First-principles data

DFT-PBEsol run on Co3Si (space group I4/mmm, no. 139), gallium substituting for silicon (GaSi), 1/8 substitution finished: density of states within about 0.4 eV of the Fermi energy = 1.274 states/eV per atom, spin polarization P close to the Fermi level = -32.47 %, net spin magnetisation per cell = 21.84 μB, maximum atom-resolved spin moment = 1.315 μB
DFT-r2SCAN run on Sc8Pt4Cu2ZnCd (space group P2/m, no. 10) finished: density of states within about 0.4 eV of the Fermi energy = 0.582 states/eV per atom, mixing enthalpy with respect to R-3m Sc4Pt2CuZn and R-3m Sc4Pt2CuCd = 1.253 meV atom⁻¹
DFT-HSE06 run on TaTiNbW4Cr (space group Cm, no. 8) finished: density of states within about 0.4 eV of the Fermi energy = 0.686 states/eV per atom
DFT-HSE06 run on L10 NiPt (space group P4/mmm, no. 123), copper substituting for nickel (CuNi), 1/16 substitution (remark: doubtful: the run may have ended in a false, metastable or unconverged electronic or spin state) finished: density of states within about 0.4 eV of the Fermi energy = 0.306 states/eV per atom, spin polarization P close to the Fermi level = -30.12 %, net spin magnetisation per cell = 24.39 μB, maximum atom-resolved spin moment = 1.444 μB
DFT-r2SCAN run on nickel diselenide (space group I41/amd, no. 141), platinum substituting for nickel (PtNi), 1/8 substitution finished: density of states within about 0.4 eV of the Fermi energy = 0.384 states/eV per atom
DFT (LDA) run on RuPdGa2 (space group Fm-3m, no. 225), neutral gallium-on-ruthenium antisite (GaRu), supercell of 32 atoms finished: density of states within about 0.4 eV of the Fermi energy = 0.459 states/eV per atom
DFT-PBEsol run on NdBi2O4I (space group P4/mmm), Ce substituting for Nd, 1 in 4 finished: density of states within about 0.4 eV of the Fermi energy = 0.771 states/eV per atom, spin polarization P close to the Fermi level = 78.41 %, net spin magnetisation per cell = 9.584 μB, maximum atom-resolved spin moment = 2.936 μB
DFT-r2SCAN run on GdFeO3-type YTiO3, gadolinium substituting for yttrium (GdY), 1/8 substitution finished: density of states within about 0.4 eV of the Fermi energy = 0.199 states/eV per atom, spin polarization P close to the Fermi level = 97.48 %, net spin magnetisation per cell = 15 μB, maximum atom-resolved spin moment = 6.943 μB
optB88-vdW run on Fe3Pd4Ni2 (space group C2/m, no. 12) finished: density of states within about 0.4 eV of the Fermi energy = 0.895 states/eV per atom, spin polarization P close to the Fermi level = -63.52 %, maximum atom-resolved spin moment = 3.161 μB
DFT-HSE06 run on Zr3Nb4N7 (space group Cm, no. 8) finished: density of states within about 0.4 eV of the Fermi energy = 0.221 states/eV per atom
DFT-PBEsol run on ZrPd6Si4 (space group P-6m2, no. 187), zinc substituting for palladium (ZnPd) (4-fold site), 1/18 substitution finished: density of states within about 0.4 eV of the Fermi energy = 0.376 states/eV per atom
r²SCAN-L run on TiFe2Zn20 (space group Fd-3m) finished: density of states within about 0.4 eV of the Fermi energy = 0.344 states/eV per atom
DFT-HSE06 run on RhPtGe2 (space group Pmn21, no. 31) finished: density of states within about 0.4 eV of the Fermi energy = 0.145 states/eV per atom
DFT-HSE06 run on Sc4SiSe3 (space group I4/mmm, no. 139), neutral vacancy on the selenium sublattice (VSe) (site 2 of 2), supercell of 32 atoms finished: density of states within about 0.4 eV of the Fermi energy = 0.342 states/eV per atom
rMS-RPBEl run on Hf4Ti3C3N4 (space group R3m, no. 160) finished: density of states within about 0.4 eV of the Fermi energy = 0.300 states/eV per atom
DFT-HSE06 run on LiNiH3 (space group Pm-3m), neutral H vacancy, 40-atom cell (remark: doubtful) finished: density of states within about 0.4 eV of the Fermi energy = 0.140 states/eV per atom